HSE06 on r2SCAN geometries gives an O atom (bonded to 3 In and 1 Ga; 2.53 Å from the defect) at an O vacancy holding one H (charge +1; as H on metal; the missing O was bonded to 2 In, 1 Ga and 1 Zn; nearest metals Ga at 1.6 Å, Zn at 2.1 Å, In at 2.4 Å, In at 2.5 Å and Ga at 3.2 Å) in amorphous 4:1:1 indium-gallium-zinc oxide (remark: such values missed their lab check; a learned potential made the glass) an oxygen-17 quadrupolar coupling C_Q of 2.11 MHz.

r²SCAN gives an O atom (bonded to 4 In; 3.99 Å from the defect) at an O vacancy (charge +2; the missing O was bonded to 3 In and 1 Zn; nearest metals In at 2.3 Å, In at 2.5 Å, In at 2.6 Å, In at 2.8 Å and Zn at 2.9 Å) in amorphous InZnO_x (In/Zn = 2/1) (remark: not checked against measurements; a learned potential made the glass; includes a lasting rearrangement of the glass; without the cell's charged background, about 0.2 eV higher per unit of positive charge; with the core hole its sign may differ) an initial-state O 1s binding energy relative to the average for oxygen in the defect-free film of 0.14 eV and an O 1s BE shift (initial state only, same atom, defective minus pristine) of 0.00 eV.

r²SCAN gives a Ge vacancy near the HfO₂/Ge(001) interface (0.5 Å into the Ge from interface 1, the upper (001) face of Ge against HfO2, at a site bonded to 2 Ge + 2 O) (remark: one site in one model; one charge is only metastable; includes a wider rearrangement of the stack; not converged with the cell's size; the same calculation in HSE06 missed its lab check) a trap energy ET − EV for the -1/-2 transition, referenced to the Ge valence band of 1.11 eV, a trap energy ET − EV for the -1/-4 transition, referenced to the Ge valence band of 0.83 eV, a trap energy ET − EV for the -2/-3 transition, referenced to the Ge valence band of 0.57 eV and a trap energy ET − EV for the -3/-4 transition, referenced to the Ge valence band of 0.81 eV.

RPBE//rev-vdW-DF2 gives *RuOF₄ → *RuOF₃ + *F on Ru(0001) predosed with silicon to 11.8 atoms nm⁻² (1.02 nm² cell) (remark: the layer has a lower arrangement that the search missed; the surface itself rearranges; further bonds break past the saddle) a transition-state level on the energy profile, with the gas-phase reactant as zero of -5.78 eV and a ΔΔE_TS (covered − clean, each vs. gas phase) of -2.93 eV.

HSE06 + transition-state theory with a kT/h prefactor gives an As dangling bond (backed by three Ga) near the interface of HfO2 on GaAs(110) (1.3 Å into the GaAs from interface 1, the upper (110) face of GaAs against HfO2, total charge +1, reaction: As-H + H in a bond of the channel → bare As + H2) (remark: one path at one site in one model; the bonds that change differ from those named; not checked against measurements) a log10 of the forward rate constant (s⁻¹) from the ZPE-corrected barrier at 125 °C of -10.3 and a log10 of the forward rate constant (s⁻¹) from the ZPE-corrected barrier at 400 °C of -0.6.

r2SCAN+rVV10 on rev-vdW-DF2 geometries gives an ordered monolayer of the phosphonic acid C4H11O3P (R-PO(OH)2 → RPO3H* + ½ H2, R = butyl) on β-Mo₂N, clean (001) surface (3.69 molecules per nm², 2 per cell) (remark: this kind of calculation missed its lab check; r2SCAN+rVV10's magnetism here may be an artefact; such changes were mostly too negative; protons moved, so the layer isn't quite the equation's product) a Φ_coated − Φ_uncoated of -0.93 eV.

r2SCAN molecular dynamics gives the recoil ejection of SiH from the surface of Si–H-terminated 4H-SiC(0001) (one H on each outermost Si) (kick 50° from the outward normal at a random open azimuth to the group SiH as a whole, which has 3 Si-C bonds to the surface and whose Si lies 1.49 Å below the highest atom, 0.98 nm² cell at 0 K, one trajectory after a recoil of 14.91 eV) a magnetic moment summed over the atomic spheres of the SiH at 105.82 fs of 0.16 μ_B, a magnetic moment summed over the atomic spheres of the SiH at 150.53 fs of 0.28 μ_B and a magnetic moment summed over the atomic spheres of the SiH at 213.66 fs of 0.28 μ_B.

LAK ΔSCF on r2SCAN geometries gives an O atom (neighbours Ga at 1.82 Å (which has 4 O), Ga at 1.89 Å (5 O), Ga at 1.89 Å (4 O); 3.89 Å from the defect) at interstitial H (charge -1; as H on metal; nearest metals Ga at 1.6 Å, Ga at 2.3 Å, Ga at 2.4 Å, Ga at 2.9 Å and In at 3.2 Å) in amorphous InGaO_x (In/Ga = 1/5) (remark: not checked against measurements; a learned potential made the glass; usually not the lowest form at this charge; without the cell's charged background, about 0.2 eV higher per unit of positive charge) an O 1s core-level shift (CLS) from the mean O binding energy in the pristine film of 0.05 eV.

GGA-PBEsol predicts that amorphous Ni54Al36N10 (melt-quenched, begun with parallel moments) (remark: a learned potential made the glass) has a typical nearest-neighbour N–N separation of 2.85 Å, a typical distance from N to its nearest Al neighbor of 1.89 Å, a typical distance from N to its nearest Ni neighbor of 1.97 Å, a typical nearest-neighbour Al–Al separation of 2.74 Å, a typical distance from Al to its nearest Ni neighbor of 2.36 Å and a typical nearest-neighbour Ni–Ni separation of 2.40 Å.

r2SCAN on r2SCAN+rVV10 geometries gives intact adsorbed SiMe3(NMe2) on adsorbate-free Ta (110) facet (coverage 0.81 per nm²) a work function after adsorption of 3.44 eV.

PBEsol + Kubo-Greenwood predicts that non-crystalline Ni₆₀Al₁₅N₂₅ (melt-quenched, begun with parallel moments, atoms at rest, two spin channels in parallel) (remark: this method missed its lab check on glasses; spin mixing could raise it; some light atoms bonded to each other; a learned potential made the glass) has a zero-temperature resistivity of 217 micro-ohm cm.

detailed balance with unit sticking on rev-vdW-DF2 predicts that HCOOH adsorbed on the Ir(100) surface (remark: this method missed its lab check on binding energies) has a log10(k_des/s⁻¹) at 200 °C of 7.8, a log10(k_des/s⁻¹) at 300 °C of 9.3 and a log10(k_des/s⁻¹) at 400 °C of 10.3.

LAK on r2SCAN geometries predicts that a Zn atom (neighbours O at 1.89, 1.90 and 1.99 Å; nearest metal Ga at 3.02 Å; 4.55 Å from the defect) at an O vacancy with one H 2.1 Å away (charge 0; as H on metal; the missing O was bonded to 1 Ga and 3 Zn; the metals nearest to the vacant site are Ga at 1.7 Å, Zn at 2.1 Å, Zn at 2.4 Å, Zn at 2.4 Å and Zn at 3.3 Å) in amorphous GaZnO_x (Ga/Zn = 1/2) (remark: a learned potential made the glass; it may ionize in a larger cell; this form is never the stable one in HSE06) has a l = 0 component of the spin population in the atom's PAW augmentation sphere of 0.006 electrons, an atomic p spin population (PAW sphere) of 0.002 electrons and an on-site d spin population (PAW sphere) of 0.001 electrons.

r2SCAN+rVV10 gives the band of the antisymmetric Si-O stretch of O bonded to two Si (one mode per cell) at the reacting site before the step O-SiMe3* + AlMe3 → O-AlMe2* + SiMe4 (earlier: SiMe3(NMe2) binds at O-H and loses NMe2 as HNMe2) on α-cristobalite SiO2(101) with 4.9 single silanols per nm² (1.6 nm² cell) (remark: not checked against measurements) a per-cell infrared absorption intensity for light polarized normal to the surface of 350 km/mol.

r²SCAN gives Al on Ga's site next to Be on Ga's site in wurtzite GaN (P63mc) (charge 0, Cs symmetry, local vibrational mode: the 5th highest of 8, in a phonon gap) (remark: its lab check passed, but had no case like this) a harmonic wavenumber shift Δν for ¹⁵N-for-¹⁴N substitution at one nitrogen atom 1.88 Å from the defect's aluminum of -6.4 cm-1.

GGA-PBEsol gives P interface diffusion at the Rh(111) ∥ α-Al₂O₃(0001) CSL interface (Al-terminated) (matched at 3:1 surface cells, rotated by 30°, Al2O3 strained by -2.2% and -2.2%) (remark: the same calculation in r2SCAN missed its lab check; an idealized interface; the cell's two interfaces act on each other across the thin layer) a ΔE_sub of P relative to the most stable P state there of 0.00 eV, an energy of the P_Rh–V_Rh pair relative to the most stable P state there of 0.72 eV and a ΔE of the P interstitial or interstitialcy vs. the most stable P configuration there of 1.57 eV.

r2SCAN+rVV10 gives a CuInP₂S₆-type CuSbP₂S₆ monolayer (relaxed from a polar start, dipole pointing up) (remark: another form is lower than the polar one) a lattice parameter a of 6.208 Å.

HSE06 ΔSCF gives a Si atom (bonded to 4 Si at 2.35 to 2.63 Å; 2.1 Å from the defect's centre; 1.0 Å into the Si0.5Ge0.5 from the interface) at a Si vacancy (charge -2; 2.1 Å into the Si0.5Ge0.5 from the interface) in a stack of coherently strained Si₀.₅Ge₀.₅ on (001) silicon (remark: atoms' shifts narrowly missed their lab check; one small model of the interface; the frozen core made Si's shifts 12% too large in test molecules) a Si 2p core-level shift relative to the same atom in the defect-free structure of -0.76 eV.

r²SCAN gives an O atom (bonded to 3 In; 2.78 Å from the defect) at interstitial H (charge -1; as a hydroxyl; nearest metals Ga at 2.5 Å, In at 2.6 Å, In at 2.6 Å, Ga at 2.6 Å and In at 3.1 Å) in amorphous 3:1:1 indium-gallium-zinc oxide (remark: not checked against measurements; a learned potential made the glass; metals trap two of the electrons, and in HSE06 such forms are almost never as stable as charge +1; without the cell's charged background, about 0.2 eV higher per unit of positive charge; with the core hole its sign may differ) an initial-state O 1s binding energy relative to the average for oxygen in the defect-free film of -0.65 eV and an O 1s BE shift (initial state only, same atom, defective minus pristine) of 0.28 eV.

PBEsol ΔSCF on r2SCAN+rVV10 geometries predicts that a Cl atom (bonded to Ta, and to Mg of the surface; one of 4 alike) of intact adsorbed TaCl5 on clean MgO(100) surface (coverage 0.71 per nm²) (remark: its lab check passed, but had no case like this; a bond of the surface opens) has a Cl 2p3/2 binding energy (referenced to the vacuum level of the adsorbate-free surface, calibrated to one measured line) of 203.61 eV.

DD-PBE0 on HSE06 geometries gives Co on Hf's site in HfZrO4 (Pc) (polar orthorhombic phase, Hf and Zr in alternate (001) planes, charge 0, spin 5/2, about C1 symmetry, nucleus: Zr with 7 O at 2.05 to 2.29 Å, 3.65 Å from the atom with the most spin) (remark: hardly checked against measurements for such a metal; a lower, rearranged state exists; the isotropic part lacks core polarization) an axial hyperfine parameter b of ⁹¹Zr (defined by A∥ = a + 2b) of -0.46 MHz.

HSE06 on r2SCAN geometries gives an O atom (bonded to 1 Ga and 3 Zn; 2.92 Å from the defect) at an O vacancy (charge 0; the missing O was bonded to 1 Ga and 3 Zn; nearest metals Zn at 1.4 Å, Zn at 1.8 Å, Zn at 1.9 Å, Ga at 3.0 Å and Zn at 3.4 Å) in amorphous GaZnO_x (Ga/Zn = 1/5) (remark: such values missed their lab check; a learned potential made the glass; includes a lasting rearrangement of the glass) an oxygen-17 quadrupolar coupling C_Q of -4.45 MHz.

rev-vdW-DF2 predicts that surface-bound OH on aluminum-terminated Ni₂Al₃(101̄1) has an adsorbate net charge from Bader charge analysis of -0.94 e, a ΔΦ (after minus before adsorption) at one adsorbate per 1.21 nm² of -0.14 eV and a highest harmonic vibrational frequency of the adsorbate of 3603 cm-1.

r²SCAN gives the Ag_Zn–Al_Zn center in wurtzite ZnO (P6₃mc, #186) (charge 0, C1 symmetry, local vibrational mode: the 3rd highest of 8) a mode kinetic energy fraction on the defect Al of 0.36, a fractional contribution to the kinetic energy of the mode from one oxygen atom located 1.80 Å from the defect aluminum of 0.26, a fraction of the mode's kinetic energy on an O atom 1.79 Å from the defect's Al (larger fraction of 2 such atoms) of 0.17, a mode kinetic energy fraction on O at 1.79 Å from the defect Al atom (lower value of 2 such neighbors) of 0.13 and a polar angle θ of the displacement relative to c (defect Al) of 25 deg.